SrTiO3-based perovskite alloy with 2 Na on the Sr sublattice and 2 Nb on the Ti sublattice per 8 formula units, single stress-free SQS cell, P1 by r²SCAN+rVV10 (remark: not checked against measurements; functionals give different space groups) → effective coordination number of Sr 10.7, greatest distance of any Sr atom from its ideal site 0.19 angstrom, mean titanium–ligand distance 1.945 angstrom, shortest Ti–ligand distance 1.840 angstrom, effective coordination number of Ti 5.7, greatest distance of any Ti atom from its ideal site 0.16 angstrom